Computed values

| Formula | Space group | Case | Theory | Result | experiment |
|---|---|---|---|---|---|
| ordered Hf$_{0.5}$Ti$_{0.5}$Be | Fm$\bar{3}$m | - | DFT (r2SCAN) | calculated band gap 0.0 eV | - |
| Nd3Y(BO3)4 | Pm | - | a learned potential, quasi-harmonic to first order, on a structure that the potential relaxed and DFT didn't | direction-averaged linear CTE at room temperature (MLIP) 12.9 10⁻⁶/K; mean α$_L$ (ML potential, 300–1000 K) 14.2 10⁻⁶/K; Grüneisen parameter γ at room temperature (MLIP) 1.96; constant-volume temperature derivative of pressure at room temperature from a machine-learned force field 4.73 MPa/K | - |
| K$_2$(IO$_3$)(NO$_3$) | R3 | - | DFT (r2SCAN) | largest squared coupling factor of the thickness-shear mode 16.9 % | - |
| BaAg$_2$Se$_2$ | Pnma | - | r²SCAN+rVV10 | theoretical density 6.67 g/cm³; energy relative to the most stable decomposition products -10 meV atom⁻¹; cohesive energy of the solid 3.84 eV atom⁻¹ | - |
| HgPt$_2$Te$_4$ | Fd$\bar{3}$m | - | r²SCAN+rVV10 | theoretical density 9.37 g/cm³; cohesive energy of the solid 3.54 eV atom⁻¹; electronic DOS g(E$_F$) 0.438 per eV per atom | - |
| Na$_2$BaUOS$_4$ | P4/mmm | - | DFT (r2SCAN) | min ω$_{opt}$(Γ) -75 cm-1; frequency of the highest optical mode at q = 0 neglecting LO–TO splitting 489 cm-1 | - |
| Li$_{15}$Mg$_6$Cu$_{15}$Sb$_4$ | R$\bar{3}$m | - | DFT (PBEsol) | magnetic moment per atom 0.0 μB per atom | - |
| KBa$_2$SbO | P4/mmm | - | r²SCAN+rVV10, averaged at 300 K | mean hole effective mass m$_h$* 0.34 m₀ | - |
| CaMg$_3$GeN$_4$ | Cm | - | hybrid DFT (HSE06) | calculated lowest direct bandgap 2.37 eV; theoretical density 3.50 g/cm³; energy relative to the most stable decomposition products 48 meV atom⁻¹ | - |
| LaAlN$_2$ | I$\bar{4}$2d | - | DFT (r2SCAN) | magnetic moment per atom 0.0 μB per atom | - |
| La$_4$Pt$_2$Au | C2/c | - | DFT (r2SCAN) | cell volume per atom 29 Å^3/atom | - |
| ytterbium arsenide | Fm$\bar{3}$m | - | r²SCAN+rVV10 | magnetic moment per atom 0.0 μB per atom | - |
| CaGa2As2 | P63/mmc | - | r²SCAN+rVV10 | magnetic moment per atom 0.0 μB per atom | - |
| Bi2IBr | C2/m | - | r²SCAN+rVV10 | ΔE$_f$ -0.4 eV atom⁻¹ | - |
| NaYNi2P2 | P63/mmc | - | DFT (r2SCAN) | ΔE$_f$ -0.9 eV atom⁻¹ | - |
| KPHF$_5$ | P4/nmm | - | G0W0 from r²SCAN | calculated difference between the direct and fundamental G0W0 band gaps without excitonic effects 0.04 eV | - |
| Hg$_2$AuNbF$_6$ | P$\bar{3}$1m | - | vdW-DF3-opt2 | ΔE$_f$ -2.2 eV atom⁻¹ | - |
| TlScO$_2$ | R$\bar{3}$m | - | r²SCAN+rVV10 | theoretical density 8.11 g/cm³; energy relative to the most stable decomposition products 91 meV atom⁻¹; cohesive energy of the solid 5.68 eV atom⁻¹ | - |
| Pt3CuAl8 | I4/mmm | - | DFT (r2SCAN) | theoretical density 7.11 g/cm³; energy relative to the most stable decomposition products 3 meV atom⁻¹; cohesive energy of the solid 4.91 eV atom⁻¹; electronic DOS g(E$_F$) 0.36 per eV per atom | - |
| tin(IV) fluoride | I4/mmm | - | r²SCAN+rVV10 | ΔE$_f$ -2.7 eV atom⁻¹ | formation enthalpy = -1188 kJ/mol (298.15 K) |
| Sn$_2$OF$_2$ | C2/m | gap: G0W0, wavelength: 589, thickness: 500 | G0W0 from r²SCAN | calculated G0W0 band gap used for the scissor correction of the spectrum 4.38 eV | - |
| PdAu$_2$Cl$_4$ | I4/m | - | r²SCAN+rVV10 | magnetic moment per atom 0.0 μB per atom | - |
| UTaB$_4$ | P6/mmm | - | DFT (r2SCAN) | ΔE$_f$ -0.8 eV atom⁻¹ | - |
| K2LuInSe4 | R-3m | - | DFT (r2SCAN) | ΔE$_f$ -1.5 eV atom⁻¹ | - |